First-principles data

tetragonal ZrO2, substitutional Ag impurity at the Zr site (Ag_{Zr}) by HSE06 => displacement of Ag from the lattice site in charge state +1 0.29 Å